Calculated properties

Crystal	Space group	Case	Method	Remark	Initial-state chemical shift of the hafnium 4f binding energy for one atom 3.4 Å from the centre of the defect, referenced to the perfect lattice [eV]
monoclinic hafnium oxide	P21/c	hafnium interstitial (Hf_i), q = 0	r2SCAN	such values missed their lab check, which had only other elements; the frozen core may make Hf's shifts 10 to 20% too large	-0.27